rVV10 gives Pt2Sn2S3Se5 [Pm, no. 6] a mean layer spacing of 5.676 Å.
PBE+D3(BJ) gives ZrHf2Se5Te [Cm, no. 8] a mean layer spacing of 6.204 Å.
PBE+D3(BJ) predicts that WMoSTe3 [Cm] has a mean layer spacing of 6.740 Å.
r²SCAN+D3(BJ) predicts that Sb3GaSe4Te2 [Cm, no. 8] has a mean layer spacing of 9.680 Å.
PBE+D3(BJ) gives MoSeTe [Pm, no. 6] a mean layer spacing of 6.563 Å.
PBE+D3(BJ) predicts that BiSb3Se3Te3 [Pm, no. 6] has a mean layer spacing of 9.706 Å.
PBE+D3(BJ) gives MoW3Te7Se [Pm, no. 6] a mean layer spacing of 13.35 Å.
PBE+D3(BJ) predicts that BiSbTe3 [C2/m, no. 12] has a mean layer spacing of 9.979 Å.
r²SCAN+D3(BJ) predicts that ordered GaSe0.75S0.25 [Cm, no. 8] has a mean layer spacing of 7.975 Å.
PBE+D3(BJ) gives ReMoS4 [C2/m, no. 12] a mean layer spacing of 6.031 Å.
PBE+D3(BJ) gives W3S4Se2 [Cm, no. 8] a mean layer spacing of 6.152 Å.
rev-vdW-DF2 predicts that VHfTe4 [P2/m, no. 10] has a mean layer spacing of 6.551 Å.
PBE+D3(BJ) gives SnVSe4 [C2/m, no. 12] a mean layer spacing of 5.630 Å.
PBE+D3(BJ) gives AsP [C2, no. 5] a mean layer spacing of 5.266 Å.
PBE+D3(BJ) gives TiPtSe3Te [Cm] a mean layer spacing of 5.967 Å.
rev-vdW-DF2 gives VHf2S3Te3 [Cm, no. 8] (remark: doubtful) a mean layer spacing of 6.333 Å.